Calculated properties

Task: estimate the DFT (PBEsol) result for the band of the Si-O stretch of O bonded to Hf and Si (mixed with the Hf-O stretch of O bonded to Hf and Si; one mode per cell) at the reacting site after the step O-HfCl3* + tBuOH → O-HfCl2(OtBu)* + HCl (earlier: HfCl4 binds at O-H and loses Cl as HCl) on α-cristobalite SiO$_2$(101) surface with 4.9 single silanol groups per nm² (slab model with a cell area of 1.6 nm²) (remark: the product may have lower forms).
Answer: mean length of the bonds involved in the stretch 1.623 Å

Task: estimate the r2SCAN meta-GGA result for HfC [Fm-3m] (under [100] uniaxial tensile stress) (remark: past the first instability in r2SCAN).
Answer: minimum eigenvalue of the acoustic tensor at 10% tensile strain 95.9 GPa and minimum eigenvalue of the acoustic tensor at 15% tensile strain 44.2 GPa

Q: What does r2SCAN+rVV10 give for the reaction AlMe3 → AlMe2* + Me* (dissociative adsorption) on bare wurtzite ZnO(10-10) (1.34 nm² cell)?
A: The zero-point vibrational energy (ZPVE) correction to the barrier height, measured from the adsorbed state is -0.02 eV, the ZPE contribution to the saddle-point energy relative to the separated reactants is -0.01 eV, the ZPE(adsorbed state before reaction) − ZPE(separated reactants) is 0.01 eV and the zero-point energy correction to the reaction energy from the separated reactants to the product is 0.00 eV.

Task: estimate the HSE06 hybrid DFT result for H interstitial near Si$_3$N$_4$ on both polar faces of Al$_{0.25}$Ga$_{0.75}$N (in a-Si$_3$N$_4$, 0.1 Å from the Si$_3$N$_4$/Al$_{0.25}$Ga$_{0.75}$N(000-1) interface (N face, interface 2), bound to 1 N for q = +1 and 1 Si for q = -1) (remark: one site in one model; a metastable level; the H stays a proton, with its electrons on the stack's own atoms; this method missed its lab check).
Answer: E(0/-1) − E$_V$, with E$_V$ of amorphous Si$_3$N$_4$ 2.18 eV and CTL (0/-1) depth below the a-Si$_3$N$_4$ CBM 2.27 eV

Task: estimate the r2SCAN+rVV10 result for a gain peak (mostly the umbrella of CH3 bonded to Si) in the infrared difference spectrum (after less before, reacting groups only, field normal to the surface, 20 cm-1 line width) of the step SiMe3(NMe2) → SiMe3* + NMe2* on clean GaN(10-10) (slab model with a cell area of 1.0 nm²) (remark: not checked against measurements; the product may have lower forms).
Answer: integrated absorption intensity A gained per cell, as for one IR line of equal height 27 km/mol

Task: estimate the r2SCAN+rVV10//rev-vdW-DF2 result for BH$_2$ on the (111) face of iridium precovered by N,N′-dimethylacetamidinate at 2.5 per nm² (1.61 nm² cell, Me-amd: N,N'-dimethylacetamidinate) (remark: the same calculation in rev-vdW-DF2 missed its lab check on clean surfaces; the clean surface's cell may differ in width).
Answer: shift in adsorption energy vs. the clean surface (positive if weaker) 0.20 eV

Task: estimate the HSE06-D3(BJ)//r2SCAN+rVV10 result for the etch step CF3I(g) → CF2 (on 1 Al) + F (on 1 Al) + I (on 1 Al), where the CF2 is held only through its F, with no bond from its C to the surface (CF3I breaking its C-I bond) on pristine AlN(10-10) (lateral cell size: 0.93 nm²).
Answer: calculated band gap of the thin slab before the reaction step, including surface states 3.89 eV, HOMO level of the slab before the etch step (E$_{vac}$ = 0) -6.34 eV, E$_{LUMO}$ (slab, before reaction, vs. vacuum) -2.45 eV and calculated transition-state bandgap of the thin slab with surface states 1.58 eV

Q: What does PBE0-D3(BJ)/SMD//B3LYP-D4 with 12 explicit outer waters give for the formation of [VO$_2$(C$_2$H$_5$NO$_2$)$_2$(H$_2$O)]⁺ from [VO(C$_2$H$_5$NO$_2$)(OH)$_2$(H$_2$O)$_2$]⁺ and C$_2$H$_5$NO$_2$ in water with loss of 2 H$_2$O (ligand, in any protonation state: glycinate) (remark: not checked against measurements, and ωB97M-V/SMD's mean absolute error on binding constants is 2.5 log units)?
A: The log K at 25 °C is 3.6.

Task: estimate the r2SCAN ΔSCF on r2SCAN+rVV10 geometries result for a C atom (bonded to O and 2 C; one of 2 alike) of intact adsorbed 2,2,6,6-tetramethyl-3,5-heptanedione (enol) on hydroxylated monoclinic HfO2(-111), with 2.3 terminal OH and 2.3 bridging OH per nm² (coverage 0.57 per nm²) (remark: its lab check passed, but had no case like this; at best metastable, as a reacted form is lower; less sure, as electrons probably drifted into a level that the hole pulls down).
Answer: BE(C 1s) relative to E$_{vac}$ of the surface prior to adsorption (single-line experimental calibration) 292.46 eV

Q: What does TASK on r2SCAN+rVV10 geometries give for γ-polytype InSe (R3m) where As occupies 3.12% of the Se sites, dopant density 5.3 × 10²⁰ cm⁻³ (bulk layered host, neutral dopants in periodic supercell geometry at the site neighboring 3 In (bottom half of the layer in z), lattice held at undoped r2SCAN+rVV10 values, site sym. 3m, w/o SOC) (remark: the same calculation in HSE06 missed its lab check; another form is close in energy, and other methods may prefer it)?
A: The calculated shift in band-gap energy when the undoped host is given as many holes, balanced by a uniform negative background charge is 0.018 eV, the optical band gap widening (undoped host, same hole concentration, jellium background) is 0.624 eV, the m*$_h$,opt of the undoped host at matched carrier density with jellium compensation is 0.581 m_e and the unscreened plasma energy of the undoped host at the same hole concentration with a jellium background is 1.12 eV.

Q: What does r2SCAN-D4//ωB97X-D3(BJ) give for the gas-phase dissociative ionization e⁻ + TiH(iPr)3 → TiH(iPr)2 + iPr⁺ + 2 e⁻ (remark: not checked against measurements)?
A: The thermochemical threshold at 0 K is 9.65 eV.

Q: What does r2SCAN on r2SCAN+rVV10 geometries give for an O atom (in C5HF6O2; bonded to C, and to Y of the surface; one of 2 alike) of reacted hexafluoroacetylacetone (enol) (split into C5HF6O2 (on Y) and H (on O)) on fluorinated bixbyite Y$_2$O$_3$(111) slab with 3.1 bridge-site F atoms per nm² of surface (adsorbed at a surface density of 0.52 × 10¹⁴ per cm²) (remark: other products may be lower)?
A: The Bader atomic charge q(O) in the electronic ground state is -1.23 e and the range of initial-state O 1s core-level shifts among like atoms (max − min) is 0.18 eV.

Q: What does PBE0-D3(BJ)/SMD//B3LYP-D4 give for the aqueous cleavage of the Sn-O bond of Sn(OH)3-OGa(OH)2(H2O) (a cluster model of an oxide of In, Ga, Zn or Sn, such as IGZO or ITO) by acid hydrolysis with H3O⁺ (3 further explicit waters, etchant at 1 mol/L, hydrolysis) (remark: this method missed its lab check; the change with temperature is unreliable; the metal has fewer neighbors than in many solids, so may react far more easily than its film; the metal may hold too few waters; ωB97M-V's barriers on metals are below measured ones; forms with a further bridge, which can be much lower, were left out)?
A: The log10 of the per-bond transition state theory rate in s⁻¹ at 80 °C in 1 M etchant is 6.0 and the log10 of the per-bond transition state theory rate in s⁻¹ at 160 °C in 1 M etchant is 7.1.

Task: estimate the transition-state theory on RPBE//r2SCAN+rVV10 result for the etch step *TaOCl2 + *Cl → TaOCl3(g) (the Ta is an adatom, and takes Cl from the terrace) on Ta(110) with 3.3×10¹⁴ Cl/cm² on its terrace (in-plane supercell area: 1.23 nm2) (remark: not checked against measurements; the products lie above the transition state).
Answer: decimal logarithm of the rate constant for surmounting the barrier (s⁻¹) at T = 25 °C 1.3, decimal logarithm of the rate constant for surmounting the barrier (s⁻¹) at T = 250 °C 6.2 and decimal logarithm of the rate constant for surmounting the barrier (s⁻¹) at T = 600 °C 8.7

Task: estimate the HISS result for Si on Hf's site next to a vacancy of O in HfZrO4 [Pc] (on the O site with 2 Hf + 1 Zr neighbours at a mean 2.11 Å, net spin 1 μB at charge +1 and 0 μB at charge 0, in a metastable form at charge +1) (remark: it has rearranged away from the named sites; one charge is never the lowest (negative U); the host also self-traps holes; such values missed their lab check).
Answer: 0 K emission peak width (FWHM) for capture of a VBM hole by the 0 charge state 0.58 eV

Q: What does binary-encounter-Bethe (BEB) theory on G0W0 levels//ωB97X-D3(BJ) give for gaseous Al(NEtMe)3 (name: tris(ethylmethylamido)aluminium) (remark: not checked against measurements)?
A: The total electron-impact ionization cross section at 70 eV is 38.1 Å², the total electron-impact ionization cross section at 100 eV is 36.8 Å², the total electron-impact ionization cross section at 200 eV is 28.9 Å², the total electron-impact ionization cross section at 500 eV is 16.8 Å² and the total electron-impact ionization cross section at 1000 eV is 10.1 Å².

Task: estimate the harmonic transition-state theory on r2SCAN+rVV10//rev-vdW-DF2 result for the elementary step COOH* + * → CO$_2$* + H* on NiAl(100) with Al termination (remark: the same calculation in rev-vdW-DF2 missed its lab check on barriers).
Answer: log10 k$_{fwd}$ (s⁻¹) at 200 °C 5.8, log10 k$_{fwd}$ (s⁻¹) at 300 °C 7.0, log10 k$_{fwd}$ (s⁻¹) at 400 °C 7.8 and log₁₀(k_−1/s⁻¹), reverse step, per site with θ = 1 for each reacting adsorbate, T = 300 °C -3.9

Task: estimate the result of a mean-field microkinetic model on RPBE//rev-vdW-DF2 (worse than guessing on published processes) for thermal ALD MoSi$_2$ grown on Si-terminated (10-11) hexagonal MoSi$_2$ with Mo(PF$_3$)$_6$, Si$_2$Cl$_6$ and H$_2$ dosed in that order (doses: 10 Pa for 2 s then 100 Pa for 10 s then 100 Pa for 10 s, with 5 s purges) (remark: this model missed its lab check; no growth of MoSi2; that may be false, as this functional puts deposition too far uphill).
Answer: net GPC (Mo, 100 °C) 0.00 atoms/nm², net GPC (Si, 100 °C) 0.00 atoms/nm², net GPC (Mo, 200 °C) 0.00 atoms/nm², net GPC (Si, 200 °C) 0.00 atoms/nm², net GPC (Mo, 300 °C) 0.00 atoms/nm² and net GPC (Si, 300 °C) 0.00 atoms/nm²

Q: What does HSE06 (partly with r2SCAN force constants) + T-matrix give for a H interstitial defect in rock salt MgO (net charge -1 e) (remark: not checked against measurements; the defect's scattering is probably a little low; a charged defect's resonance can depend on the cell's size)?
A: The lowest resonant phonon-scattering frequency, sharp or broad, from the scattering phase shifts is 6.4 THz.

Task: estimate the HSE06 ΔSCF on r2SCAN geometries result for F incorporated on the O sublattice paired with C incorporated on the O sublattice in alpha-Al$_2$O$_3$ (charge -3, atom: Al with 1 F at 1.89 Å, 2 O at 1.89 to 1.96 Å and 1 C at 2.07 Å, part of the defect) (remark: such values missed their lab check, which had only other elements).
Answer: Al 2p core-level shift relative to the perfect crystal -2.68 eV

Task: estimate the PBEsol ΔSCF on r2SCAN+rVV10 geometries result for an N atom (bonded to 3 C, and to Co of the surface) of intact adsorbed NMe3 on pristine cobalt (0001) substrate (adsorbed at a surface density of 1.19 × 10¹⁴ per cm²) (remark: its lab check passed, but had no case like this).
Answer: N 1s core-level binding energy (CLBE, Fermi-level reference, aligned to one measured peak) 400.06 eV

Task: estimate the r2SCAN+rVV10 result for ZrS$_2$ [P-3m1] (1T, (0001)[1-100] shear, other stresses relaxed) (remark: the indices depend on the axes' setting, which may be turned 180° about c from the usual one).
Answer: ΔV/V$_0$ at shear strain γ = 1.4% 0.0 %, ΔV/V$_0$ at shear strain γ = 3.5% 0.2 %, ΔV/V$_0$ at shear strain γ = 7% 0.8 %, ΔV/V$_0$ at shear strain γ = 8.8% 1.1 %, ΔV/V$_0$ at shear strain γ = 10.5% 1.4 % and ΔV/V$_0$ at shear strain γ = 14% 2.1 %

Q: What does DFT (PBEsol) give for the band of the Si-O stretch of O bonded to Ga and Si (mixed with the Ga-O stretch of O bonded to Ga and Si; 2 modes per cell) at the reacting site after the step O-H* + O-SiMe2(NMe2)* → (O)2SiMe2* + HNMe2 (earlier: SiMe2(NMe2)2 binds at O-H and loses NMe2 as HNMe2) on amorphous InGaZnO$_4$ surface model (OH coverage = 6.9 nm⁻²) (slab model with a cell area of 1.2 nm²) (remark: not checked against measurements; one small patch, and a learned potential made the glass; the product may have lower forms; rough, from few k-points)?
A: The integrated IR absorption intensity per cell, summed over both in-plane polarisations is 1100 km/mol.

Q: What does LAK on r2SCAN geometries give for an O atom (bonded to 2 In and 1 Ga; 2.80 Å from the defect) at an O vacancy (charge +2; the missing O was bonded to 2 In and 2 Ga; nearest metals Ga at 1.7 Å, Ga at 2.2 Å, In at 2.5 Å, In at 2.9 Å and Ga at 3.1 Å) in a-InGaO (In:Ga = 1:5) (remark: such values missed their lab check; a learned potential made the glass; includes a lasting rearrangement of the glass)?
A: The ¹⁷O C_Q is 4.18 MHz.

Q: What does HSE06 hybrid DFT give for a Si dangling bond with three N back-bonds plus an added S atom near the interface between SiO$_2$ and Si$_3$N$_4$ (6.8 angstroms inside the Si$_3$N$_4$ (amorphous) from interface 1) (remark: one site in one model; the passivant also bonds to other atoms; its rebonding leaves an atom further out short of a bond)?
A: The net spin moment of the cell at charge +2 is 1 μB, the d(S–N), shortest bond of the S atom, q = +2 is 1.639 Å, the IAO partial charge on S (charge state +2) is 0.35 e and the Hirshfeld spin moment of the S atom carrying the most spin, charge state +2 is 0.48 μB.

Q: What does r2SCAN ΔSCF give for a H interstitial defect paired with N incorporated on the P sublattice in zinc blende GaP (charge -1, atom: Ga with 1 H at 1.78 Å, 1 N at 2.08 Å and 3 P at 2.41 to 2.55 Å, 1.8 Å from the defect) (remark: such values missed their lab check, which had only other elements; one k-point can split like atoms by about 0.3 eV)?
A: The Ga 2p core-level shift relative to the perfect crystal is -0.41 eV, the initial-state term of ΔE$_B$(Ga 2p) (defective minus perfect crystal) is -0.55 eV and the ΔE$_B$(Ga 2p) due to final-state effects (vs. the pristine host) is 0.14 eV.

Q: What does ωB97M-V/SMD//B3LYP-D4 give for Si–Si bond cleavage in the SiGeSn cluster model Si(SiH$_3$)(SnH$_3$)(OH)-SiH$_3$ by HF$_2$⁻ in aqueous solution (3 additional explicit water molecules, 1 M etchant, associative mechanism) (remark: this method missed its lab check)?
A: The Gibbs energy of activation at 25 °C taken as the largest increase from the reactants or any preceding minimum is 70.1 kJ/mol, the log10 of the per-bond transition state theory rate in s⁻¹ at 25 °C in 1 M etchant is 0.5 and the log_10 of the per-bond second-order Eyring rate constant (M⁻¹ s⁻¹) at 25 °C in the dilute limit is 0.5.

Q: What does RPBE give for Re incorporated on the W sublattice paired with N incorporated on the Se sublattice in 2H-WSe$_2$ (2H polytype, at the measured lattice, charge 0, Cs symmetry, local vibrational mode: the highest of 4)?
A: The harmonic wavenumber is 557 cm⁻¹.

Task: estimate the ωB97X-D3(BJ) result for the gas-phase protolysis Nb(N(CH3)2)5 + N2H4 → Nb(N(CH3)2)4(NH2NH) + HN(CH3)2.
Answer: d(Nb–N) of the new bond in the first product 2.08 Å, first-product Mayer bond order for the newly created Nb–N bond 1.33, first product's Hirshfeld charge on niobium 0.83 e, interatomic distance R(H-N) of the newly created bond in the second product 1.01 Å and Mayer bond order of the new H-N bond in the second product 0.98

Task: estimate the r2SCAN-D4//ωB97X-D3(BJ) result for the gas-phase dissociative ionization e⁻ + SbCl2(NHtBu) → SbCl2 + NHtBu⁺ (rearranged) + 2 e⁻ (remark: not checked against measurements).
Answer: thermochemical threshold at 0 K 7.55 eV

Q: What does RPBE at r2SCAN's lattice give for Si on Hf's site next to a vacancy of Hf in HfSiO4 [I41/amd] (charge -4, C2 symmetry, local vibrational mode: the 2nd highest of 3 found about its light atoms, in a phonon gap) (remark: its lab check passed, but had no case like this)?
A: The harmonic wavenumber is 750 cm⁻¹.

Q: What does DFT (PBEsol) give for Cd-alloyed rock-salt MgO containing 4 Cd in place of Mg per 16 formula units (single SQS, zero stress, space group P1, pseudocubic axes with a ≤ b ≤ c) (remark: the same calculation in PBEsol on the r2SCAN+rVV10 structure missed its lab check)?
A: The optical dielectric constant ε$_{opt}$ (E ∥ a) is 3.86, the ε$_∞$ (E ∥ b) is 3.86 and the optical dielectric constant along the c axis is 3.97.